| formula | case | method | remark | result |
|---|---|---|---|---|
| α-cristobalite SiO<sub>2</sub> (101) with silanol number α<sub>OH</sub> = 4.9 nm⁻² (single silanols) | N atom (in C6H19BHfN3O2; bonded to 2 C and Hf; one of 3 alike) of the adsorbed product of the step B-O-H* + Hf(NMe2)4 → B-O-Hf(NMe2)3* + HNMe2 (earlier: BCl3 binds at O-H and loses Cl as HCl, then H2O replaces the grafted group's Cl with OH, releasing HCl (twice)), adsorbed at a surface density of 0.61 × 10¹⁴ per cm² | PBEsol ΔSCF on r2SCAN+rVV10 geometries | not checked against measurements; the product may have lower forms | ΔE<sub>B</sub>(N 1s) vs. N bonded to 2 C and 1 Hf in Hf(NMe2)4(g) -0.02 eV |
| Ru(0001) slab with H adatoms in threefold fcc sites at full monolayer coverage | N atom (in C9H24NO3Si, which has no bond to the surface; bonded to 3 H and C; donating an H bond to O) of reacted (3-aminopropyl)triethoxysilane (turned into C9H24NO3Si (with H from the slab, with no bond to the surface)), adsorbed at a surface density of 0.63 × 10¹⁴ per cm² | RPBE ΔSCF on r2SCAN+rVV10 geometries | not checked against measurements; other products may be lower; a charge-transfer final state, so the main line may lie higher | core-level N 1s binding-energy shift (relative to N bonded to 2 H and C in gaseous APTES, after adding the adsorbate-free surface's work function) 2.29 eV |
| clean (110) surface of NiAl | N atom (bonded to 2 C and Hf, and to Al of the surface) of intact adsorbed HfCp(NMe2)3, adsorbed at a surface density of 1.08 × 10¹⁴ per cm² | RPBE ΔSCF on r2SCAN+rVV10 geometries | not checked against measurements; the hole is probably overscreened in this small cell | ΔE<sub>B</sub>(N 1s) relative to gas-phase CpHf(NMe2)3 (N bound to 2 C and Hf), with Φ of the adsorbate-free surface added to the adsorbate's E<sub>B</sub> 0.53 eV |
| m-ZrO<sub>2</sub>(010) with TiN(001) top and bottom electrodes and 5.5 additional O atoms per nm² | N atom (bonded to 5 Ti at 2.01 to 2.40 Å and 1 La at 3.01 Å; bonded to the added La; in the electrode's outer plane) at La on Zr's site (2.8 Å into the monoclinic ZrO2(010) from the electrode's outer plane) in a stack | r2SCAN ΔSCF | atoms' shifts narrowly missed their lab check; one small model of the interface; includes a wider rearrangement of the stack | N 1s core-level shift relative to the same atom in the defect-free structure 0.01 eV |